Na2PbCl4 (space group Cmmm) was studied in WC, where its harmonic mean of the directional hole effective masses equals 1.744 mₑ.
MgSb2F8 (space group C2/m) was studied in HSE06+D3(BJ) (remark: doubtful), where its harmonic mean of the directional hole effective masses equals 2.910 mₑ.